First-principles data

crystal  symmetry  system  method  H2 adsorption energy ΔE_ads in the molecular state from r2SCAN [eV]
Sc4Sb3Se  R-3m  (01-18) surface  r2SCAN meta-GGA  -0.20